gas-phase ligand exchange TaH3Cp2 + Al(CH3)3 → TaH3(CH3)Cp + Al(CH3)2Cp by PBE0-D3(BJ)//ωB97X-D3(BJ) (remark: not checked against measurements) -> ΔrH(298 K) 193.9 kJ mol⁻¹
anatase TiO2 with 4 Sb for Ti and 1 Ti vacancy in 12 formula units, lowest arrangement found, stress-free, space group P1, the ideal anatase cell's axes a ≤ b by DFT-LDA (remark: the same calculation in r2SCAN+rVV10 missed its lab check) -> soft-mode frequency (E ∥ a) 270 cm^-1, soft-mode frequency along the b axis 287 cm^-1, frequency of the soft mode polarized along c 444 cm^-1, a-axis soft-mode contribution normalized to the a-axis ionic dielectric constant 0.14, b-axis soft-mode contribution normalized to the b-axis ionic dielectric constant 0.14, soft-mode share of the c-axis lattice permittivity 0.18
(101)-oriented α-cristobalite SiO₂ with a single-silanol surface concentration of 4.9 × 10¹⁴ cm⁻², O atom (in CH3O3Zn; bonded to 2 O) of the adsorbed product of the step O-ZnMe* + O3 → O-Zn(OOOMe)* (earlier: ZnMe2 binds at O-H and loses Me as CH4), 0.61 nm⁻² coverage by r2SCAN on r2SCAN+rVV10 geometries (remark: the product may have lower forms) -> ground-state QTAIM charge of O -0.07 e
Zr at the coincidence interface of Cu(001) with TiN(001), one solute atom per 0.83 nm², matched at 13:9 surface cells, rotated by 33.7°, TiN strained by 1.5% and 1.5% by r2SCAN meta-GGA (remark: not checked against measurements; an idealized interface, with no sites tried inside the TiN) -> ΔE_seg (free surface) for a solute moving from a bulk Cu substitutional site onto the TiN fracture surface, negative if bound 2.03 eV
dissociation of adsorbed AlCl₄ into adsorbed AlCl₃ and Cl on the Al/Ru-terminated RuAl(110) surface by harmonic transition-state theory on optB88-vdW//rev-vdW-DF2 (remark: the same calculation in rev-vdW-DF2 missed its lab check on barriers) -> lg(k_fwd/s⁻¹) at 200 °C 9.3, lg(k_fwd/s⁻¹) at 300 °C 9.8, lg(k_fwd/s⁻¹) at 400 °C 10.2, log₁₀(k_−1/s⁻¹), reverse step, per site with θ = 1 for each reacting adsorbate, T = 300 °C 5.8
Si-I, Pt–Ge complex (Pt_Si–Ge_Si), total magnetization (μB): 0 for q = 0, 1 for q = -1 by r2SCAN meta-GGA (remark: the spin is unsure; the pair isn't bound at some charges; such values missed their lab check) -> relaxation energy in charge state 0, from the equilibrium geometry of charge state -1 0.12 eV, S (q = 0, from the q = -1 geometry) 8.7, effective mode energy in charge state 0, one-dimensional 0/-1 configuration coordinate 14 meV, relaxation energy in charge state -1, from the equilibrium geometry of charge state 0 0.10 eV, S (q = -1, from the q = 0 geometry) 9.7, effective mode energy in charge state -1, one-dimensional 0/-1 configuration coordinate 11 meV
tetragonal GeO₂, Zn incorporated on the Ge sublattice (Zn_Ge), total magnetization (μB): 1 for q = -1, 0 for q = -2 by HSE06 hybrid DFT -> ε(1−/2−) − Ev 0.99 eV, Ec − ε(1−/2−) 2.78 eV
unmodified copper (110), ordered monolayer of the thiol C4H10S (R-SH → RS* + ½ H2, R = butyl), coverage 3.72 molecules nm⁻², 1 per surface cell by r2SCAN+rVV10 on rev-vdW-DF2 geometries (remark: not checked against measurements) -> φ (uncoated substrate) 4.55 eV
amorphous In-Ga-Zn-O (In:Ga:Zn = 2:3:1), O atom (bonded to 3 In and 1 Zn; to 3 In without the defect; 3.51 Å from the defect) at an O vacancy holding one H (charge +1; as H on metal; the missing O was bonded to 2 In and 2 Ga; nearest metals In at 2.1 Å, Ga at 2.2 Å, Ga at 2.4 Å, In at 2.5 Å and Zn at 2.9 Å) by r2SCAN meta-GGA (remark: not checked against measurements; a learned potential made the glass; without the cell's charged background, about 0.2 eV higher per unit of positive charge; with the core hole its sign may differ) -> initial-state ΔBE(O 1s) vs. the O mean in the defect-free film -0.43 eV, O 1s binding energy shift in the initial-state approximation, relative to the same atom without the defect 0.11 eV
the reaction Si3H8* → SiH3SiH2SiH2* + H* on Si-terminated tetragonal WSi2(112) precovered with 4.8 CH3 per nm², 1.24 nm² cell by harmonic transition-state theory on r2SCAN+rVV10//rev-vdW-DF2 (remark: the same calculation in rev-vdW-DF2 missed its lab check on clean surfaces' barriers) -> lg(k_fwd/s⁻¹) at 200 °C 3.3, lg(k_fwd/s⁻¹) at 300 °C 4.7, lg(k_fwd/s⁻¹) at 400 °C 5.7, log₁₀(k_−1/s⁻¹), reverse step, per site with θ = 1 for each reacting adsorbate, T = 300 °C 5.1, log₁₀ of the reaction probability per gas-surface collision at 300 °C, without blocking by the layer -9.3
wurtzite AlN, O–Mg complex (O_N–Mg_Al), charge +1, spin 1/2, about Cs symmetry, nucleus: O with 3 Al at 1.89 to 1.93 Å and 1 Mg at 2.02 Å, part of the defect, 3.36 Å from the atom with the most spin by HSE06 hybrid DFT -> Fermi contact hyperfine coupling a_iso of ¹⁷O 1.11 MHz, A_dip(¹⁷O) (A∥ = A_iso + 2A_dip) -0.59 MHz, CQ(¹⁷O) 1.80 MHz, electric field gradient asymmetry parameter 0.07, spin-up minus spin-down electron count in the atom's Voronoi cell 0.002 electrons, p-orbital spin population in the atom's PAW sphere 0.002 electrons
the gas-phase abstraction Co(tmeda)Cl2 + OH → Co(CH3N(CH2)CH2CH2N(CH3)CH3)Cl2 + H2O, tmeda: tetramethylethylenediamine by transition-state theory with Eckart tunneling on ωB97M-V//ωB97X-D3(BJ) (remark: not checked against measurements; spin-contaminated; a far lower saddle may exist; overstated, as the saddle lies below the reactants) -> log10 of the reaction efficiency k/k_coll at 100 °C in the high-pressure limit -1.2, log10 of the reaction efficiency k/k_coll at 200 °C in the high-pressure limit -1.9, log10 of the reaction efficiency k/k_coll at 300 °C in the high-pressure limit -2.4, log10 of the reaction efficiency k/k_coll at 400 °C in the high-pressure limit -2.7